Task: estimate the r2SCAN linear response result for Co2MnSn (Fm-3m) (transition: Curie).
Answer: mean-field Curie temperature by linear response 1174 K, Curie-Weiss temperature by linear response 1002 K and magnon bandwidth by linear response 588 meV
Measurements on Co2MnSn (Fm-3m) find a Curie-Weiss temperature of 870 K.

Task: estimate the r2SCAN linear response result for Ni7Mn (No. 225) (transition: Curie).
Answer: mean-field Curie temperature by linear response 1140 K, Curie-Weiss temperature by linear response 1140 K and magnon bandwidth by linear response 83 meV